| compound | case | functional | remark | result |
|---|---|---|---|---|
| InGaZnO4 (amorphous, quench rate = 3 K/ps) | O atom (neighbours Ga at 1.87 Å (which has 4 O), In at 2.15 Å (6 O), In at 2.16 Å (4 O); 2.44 Å from the defect) at interstitial H (charge -1; as H on metal; nearest metals Ga at 1.8 Å, In at 1.9 Å, Ga at 2.6 Å, In at 2.8 Å and Zn at 3.5 Å) | r²SCAN | such values missed their lab check; a learned potential made the glass; usually not the lowest form at this charge; includes a lasting rearrangement of the glass | NQCC C_Q for ¹⁷O 3.71 MHz; asymmetry parameter of the nuclear quadrupole interaction 0.71 |
| a-Ga-Zn-O (cation ratio Ga:Zn = 1:5) | O atom (bonded to 1 Ga and 3 Zn; 2.60 Å from the defect) at an O vacancy holding one H (charge +1; as H on metal; the missing O was bonded to 1 Ga and 3 Zn; nearest metals Zn at 1.9 Å, Ga at 2.0 Å, Zn at 2.0 Å, Zn at 2.4 Å and Zn at 3.1 Å) | r²SCAN | such values missed their lab check; a learned potential made the glass | NQCC C_Q for ¹⁷O 3.38 MHz; asymmetry parameter of the nuclear quadrupole interaction 0.23 |
| amorphous In-Ga-Zn oxide (In:Ga:Zn = 2:3:1) | O atom (bonded to 2 Ga and 1 Zn; 3.33 Å from the defect) at interstitial H (charge +1; as a hydroxyl; nearest metals Ga at 2.5 Å, Ga at 2.6 Å, Ga at 2.6 Å, Zn at 2.7 Å and In at 2.8 Å) | r²SCAN | such values missed their lab check; a learned potential made the glass | NQCC C_Q for ¹⁷O 6.16 MHz; asymmetry parameter of the nuclear quadrupole interaction 0.26 |
| a-Ga-Zn-O (cation ratio Ga:Zn = 1:2) | O atom (bonded to 1 Ga and 3 Zn; 2.98 Å from the defect) at an O vacancy (charge 0; the missing O was bonded to 1 Ga and 3 Zn; nearest metals Zn at 1.7 Å, Zn at 1.8 Å, Zn at 1.9 Å, Ga at 3.0 Å and Zn at 3.2 Å) | HSE06 on r2SCAN geometries | such values missed their lab check; a learned potential made the glass; includes a lasting rearrangement of the glass | NQCC C_Q for ¹⁷O -3.67 MHz |
| a-In-Ga-O (cation ratio In:Ga = 1:1) | O atom (bonded to 1 In and 2 Ga; 3.96 Å from the defect) at an O vacancy (charge 0; the missing O was bonded to 3 In and 1 Ga; nearest metals In at 1.7 Å, In at 2.0 Å, In at 2.4 Å, Ga at 2.4 Å and Ga at 3.4 Å) | LAK on r2SCAN geometries | such values missed their lab check; a learned potential made the glass; the sign means little, as η is near 1 | NQCC C_Q for ¹⁷O -3.71 MHz |
| amorphous InGaZnO_x (In/Ga/Zn molar ratio 2/1/3) | O atom (bonded to 2 In and 2 Zn; 3.16 Å from the defect) at interstitial H (charge -1; as a hydroxyl; nearest metals In at 2.3 Å, In at 2.5 Å, Zn at 2.5 Å, Zn at 2.6 Å and Zn at 2.7 Å) | r²SCAN | such values missed their lab check; a learned potential made the glass; metals trap two of the electrons, and in HSE06 such forms are almost never as stable as charge +1 | NQCC C_Q for ¹⁷O -2.58 MHz; asymmetry parameter of the nuclear quadrupole interaction 0.52 |
| a-In-Ga-O (cation ratio In:Ga = 2:1) | O atom (bonded to 4 In; 2.83 Å from the defect) at an O vacancy (charge +2; the missing O was bonded to 4 In; nearest metals In at 2.2 Å, In at 2.4 Å, In at 2.6 Å, In at 2.7 Å and In at 3.5 Å) | HSE06 on r2SCAN geometries | such values missed their lab check; a learned potential made the glass | NQCC C_Q for ¹⁷O 2.80 MHz |
| amorphous InGaZnO_x (In/Ga/Zn molar ratio 10/1/1) | O atom (bonded to 4 In; 3.54 Å from the defect) at interstitial H (charge +1; as a hydroxyl; nearest metals Zn at 2.5 Å, In at 2.7 Å, In at 2.8 Å, In at 2.8 Å and In at 3.4 Å) | HSE06 on r2SCAN geometries | such values missed their lab check; a learned potential made the glass | NQCC C_Q for ¹⁷O 1.68 MHz |